We ran ωB97X-D3(BJ) on gaseous SiMe3(OCH2CF3) (name: trimethyl(2,2,2-trifluoroethoxy)silane) and found that its zero-point energy is 4.364 eV. When gaseous TaMe3⁻ (doublet, anion of: trimethyltantalum) is calculated with ωB97X-D3(BJ) (remark: a ground state's spin is unsure), the zero-point energy is 2.704 eV. We ran ωB97X-D3(BJ) on gaseous Li(OH)⁺ (doublet, cation of: hydroxolithium) and found that its zero-point energy is 0.273 eV. When gaseous Pt(PF3)2⁻ (doublet, anion of: bis(trifluorophosphine)platinum) is calculated with ωB97X-D3(BJ), the zero-point energy is 0.534 eV. We ran ωB97X-D3(BJ) on gaseous In(NMe2) (name: (dimethylamido)indium) and found that its zero-point energy is 2.200 eV. We ran ωB97X-D3(BJ) on gaseous TaCl2(OEt) (name: dichloro(ethoxo)tantalum) and found that its zero-point energy is 1.986 eV. When gaseous Mn(OH)2⁺ (quintet, cation of: dihydroxomanganese) is calculated with ωB97X-D3(BJ), the zero-point energy is 0.693 eV, the lowest harmonic wavenumber is 156 cm-1 and the highest harmonic wavenumber is 3839 cm-1. When gaseous InH3(NHMe2) (name: (dimethylamine)trihydridoindium) is calculated with ωB97X-D3(BJ), the zero-point energy is 3.102 eV. We ran ωB97X-D3(BJ) on gaseous AlCl(NMe2) (name: chloro(dimethylamido)aluminium) and found that its zero-point energy is 2.297 eV. When gaseous LaF3 (name: lanthanum trifluoride) is calculated with ωB97X-D3(BJ), the zero-point energy is 0.115 eV. When gaseous LiF (name: lithium fluoride) is calculated with ωB97X-D3(BJ), the zero-point energy is 0.057 eV and the harmonic wavenumber is 918 cm-1. We ran ωB97X-D3(BJ) on gaseous Nb(O)Me2⁺ (singlet, cation of: dimethyloxoniobium) and found that its zero-point energy is 1.974 eV. When gaseous FeH(CO)⁻ (triplet, anion of: carbonylhydridoiron) is calculated with ωB97X-D3(BJ), the zero-point energy is 0.349 eV, the lowest harmonic wavenumber is 262 cm-1 and the highest harmonic wavenumber is 1876 cm-1. When gaseous SnEt3⁺ (singlet, cation of: triethyltin) is calculated with ωB97X-D3(BJ), the zero-point energy is 5.329 eV. When gaseous SiH(OH)3 (name: trihydroxysilane) is calculated with ωB97X-D3(BJ), the zero-point energy is 1.414 eV, the lowest harmonic wavenumber is 177 cm-1 and the highest harmonic wavenumber is 3932 cm-1. We ran ωB97X-D3(BJ) on gaseous Ir(MeCp)(C2H4)2⁺ (doublet, cation of: bis(ethylene)(methylcyclopentadienyl)iridium) and found that its zero-point energy is 6.091 eV. When gaseous Y(EtCp)2 (name: bis(ethylcyclopentadienyl)yttrium) is calculated with ωB97X-D3(BJ), the zero-point energy is 7.687 eV. We ran ωB97X-D3(BJ) on gaseous B(SiMe3)Cl2 (name: dichloro(trimethylsilyl)borane) and found that its zero-point energy is 3.225 eV. When gaseous Ni(CO)2(py)⁺ (doublet, cation of: dicarbonyl(pyridine)nickel) is calculated with ωB97X-D3(BJ), the zero-point energy is 2.913 eV. We ran ωB97X-D3(BJ) on gaseous SnCl2(NMe3)⁺ (doublet, cation of: dichloro(trimethylamine)tin) and found that its zero-point energy is 3.450 eV. When gaseous Zr(OEt)4 (name: tetraethoxozirconium) is calculated with ωB97X-D3(BJ), the zero-point energy is 7.655 eV. We ran ωB97X-D3(BJ) on gaseous RhHF2⁻ (doublet, anion of: difluorohydridorhodium) and found that its zero-point energy is 0.257 eV. We ran ωB97X-D3(BJ) on gaseous Ru(EtCp)Et(CO)2 (name: dicarbonyl(ethyl)(ethylcyclopentadienyl)ruthenium) and found that its zero-point energy is 6.156 eV. We ran ωB97X-D3(BJ) on gaseous Ru(PhEt)⁻ (quartet, anion of: (ethylbenzene)ruthenium) and found that its zero-point energy is 4.303 eV.